DFT results

crystal & symmetry & theory & result \\
\hline
RbHg3F7 & C2/m & DFT-r2SCAN & dNN(Hg–F) 2.23 Å; dNN(Rb–F) 2.68 Å \\
Br6Li2NaSc & #5 & r²SCAN+rVV10 & enthalpy of formation -1.83 eV/atom \\
C13H16N4OS & #2 & r²SCAN+rVV10 shifted to the HSE06 gap & RI (long-wavelength limit) 1.79; high-frequency dielectric constant 3.22; real refractive index (589 nm) 1.85; birefringence Δn at long wavelengths 0.275; Δn(589 nm) 0.324; νd 17 \\
Ba4Pd3Pt & #25 & DFT-r2SCAN & density of states at the Fermi level with spin-orbit coupling 0.12 per eV per atom \\